First-principles data

Formula  Symmetry  Case  Method  Remark  Result
PbCaCl$_{4}$  P4/nmm  -  rev-vdW-DF2  -  computed band gap E$_{g}$ 3.05 eV
HgSrPBr  Pmm2  -  PBE  -  formation energy from the elements -0.90 eV/atom
SnZnO$_{2}$  P4mm  -  vdW-DF-cx  doubtful  hole effective mass (harmonic mean over directions) 1.093 mₑ
VNbO$_{5}$  Cm  +4.5% shear strain between [010] and [100]  r2SCAN  -  E$_{strained}$ − E$_{unstrained}$ 2.026 meV/atom; shearing stress 1.111 GPa